Simulation summary

HISS gives strontium silver gallium silicide (SrAg₂GaSi) [I4mm, no. 107] an average DOS within approximately ±0.2 eV of the Fermi level of 0.294 states/eV per atom.

MACE-MPA-0 (machine-learned potential) gives barium gadolinium oxide (BaGdO₃) [R3̄c, no. 167] a lowest zone-centre optic mode frequency (negative when imaginary) of -25.73 1/cm.

MS0 gives the (101̄0) surface of Ir-Pt compound IrPt₂ [P3̄m1, no. 164] (film thickness 21.5 Å) an average DOS within approximately ±0.2 eV of the Fermi level of 1.417 states/eV per atom.

r²SCAN gives the (001) surface of Sr-Ir-In-Ga compound SrIrIn₂Ga₂ [Pmma, no. 51] (film thickness 7.3 Å) a WF of 3.1 eV.

AM05 gives In on the Al site (In_Al) (site 3 of 3) in scandium gallium aluminum nitride (Sc₂GaAl₃N₆) [P4mm, no. 99] (1 of 12 replaced) (remark: doubtful: it includes the strain energy of another functional's geometry) an energy of substitution of 3.4 eV.

PET-OMat-S (machine-learned potential) predicts that HfZr2AuN [P4/mmm] has a Debye characteristic temperature from elastic data of 320.7 K.

HSE06 predicts that a neutral Si vacancy (site 1 of 2) in Mo2Si3C5 [Cm] (30-atom cell) has an average DOS within approximately ±0.4 eV of the Fermi level of 0.231 states/eV per atom.

HSE06 predicts that Rh on the Sn site (Rh_Sn) in stannite-type Cu₂HgSnTe₄ (1 of 4 replaced) has a theoretical largest spacing between adjacent energy levels near the Fermi level of 0.241 eV and a theoretical ε(lowest unoccupied) − ε(highest occupied) of 0.000 eV.